Pd₄AgHg₃ (201) (P4/mmm)
functional: r2SCAN
surface energy: 0.98 J/m2